Relaxed structures from a DFT study of an adatom of Cu on free-standing monolayer 1T-HfS2

They can include metastable forms and reference structures, such as a clean host or a free molecule. Learned potentials proposed many of the starting structures, and made any amorphous part.

A slab (CuHf36S72, charge -1), relaxed in HSE06:
109
Lattice="21.8967 0 0 -10.9484 18.9631 0 0 0 19" pbc="T T F"
S 1.829 1.045 7.8
S 20.071 1.046 7.798
S 5.472 1.05 7.788
S 9.123 1.052 7.789
S 12.775 1.053 7.787
S 16.427 1.052 7.785
S 0.001 4.207 7.792
S 3.649 4.208 7.778
S 7.299 4.211 7.788
S 10.949 4.213 7.78
S 14.6 4.213 7.788
S 18.25 4.209 7.778
S -1.825 7.372 7.784
S 1.827 7.371 7.782
S 5.478 7.372 7.784
S 9.126 7.375 7.787
S 12.774 7.376 7.789
S 16.421 7.373 7.788
S -3.651 10.535 7.786
S 0 10.535 7.779
S 3.653 10.534 7.781
S 7.304 10.538 7.776
S 10.951 10.538 7.787
S 14.596 10.539 7.782
S -5.478 13.698 7.796
S -1.826 13.697 7.786
S 1.826 13.697 7.782
S 5.481 13.698 7.789
S 9.134 13.696 7.798
S 12.768 13.696 7.801
S -7.302 16.861 7.802
S -3.654 16.856 7.782
S 0 16.858 7.787
S 3.655 16.857 7.776
S 7.306 16.861 7.797
S 10.951 16.855 7.789
Hf 0.001 0.025 9.209
Hf 3.677 0.014 9.219
Hf 7.305 -0.002 9.233
Hf 10.95 0.001 9.216
Hf 14.594 -0.002 9.229
Hf 18.222 0.015 9.215
Hf -1.822 3.164 9.23
Hf 1.824 3.164 9.231
Hf 5.477 3.164 9.231
Hf 9.122 3.158 9.221
Hf 12.777 3.158 9.22
Hf 16.422 3.164 9.23
Hf 0.001 6.321 9.218
Hf 3.653 6.315 9.218
Hf 7.302 6.32 9.214
Hf 10.95 6.323 9.221
Hf 14.598 6.32 9.217
Hf 18.245 6.315 9.22
Hf -1.826 9.479 9.217
Hf 1.829 9.479 9.214
Hf 5.482 9.481 9.217
Hf 9.122 9.478 9.229
Hf 12.777 9.478 9.232
Hf 16.418 9.481 9.223
Hf -7.293 12.641 9.234
Hf -3.648 12.641 9.221
Hf 0.001 12.645 9.216
Hf 3.65 12.641 9.215
Hf 7.296 12.641 9.228
Hf 10.95 12.612 9.218
Hf -9.1 15.789 9.212
Hf -5.47 15.798 9.234
Hf -1.827 15.807 9.222
Hf 1.829 15.807 9.218
Hf 5.473 15.798 9.227
Hf 9.103 15.789 9.209
S 1.827 11.588 10.649
S 0.001 2.1 10.688
S 3.649 2.109 10.661
S 7.3 2.107 10.672
S 10.95 2.105 10.654
S 14.599 2.106 10.67
S 18.25 2.108 10.658
S -1.82 5.271 10.656
S 1.823 5.272 10.655
S 5.475 5.272 10.659
S 9.123 5.268 10.653
S 12.775 5.267 10.654
S 16.424 5.271 10.661
S -3.647 8.427 10.659
S 0.002 8.428 10.65
S 3.651 8.428 10.655
S 7.295 8.426 10.658
S 10.949 8.427 10.671
S 14.603 8.425 10.662
S -5.468 11.588 10.659
S -1.822 11.587 10.653
S 5.47 11.588 10.653
S 9.121 11.588 10.658
S 12.776 11.588 10.662
S -3.645 14.744 10.659
S 0.003 14.748 10.657
S 3.649 14.743 10.653
S 10.949 14.68 10.736
S -7.304 14.752 10.692
S 7.305 14.752 10.686
S -9.064 17.943 10.737
S -5.472 17.907 10.663
S -1.819 17.907 10.662
S 1.823 17.906 10.659
S 5.474 17.906 10.657
S 9.065 17.943 10.734
Cu 10.948 16.856 11.224
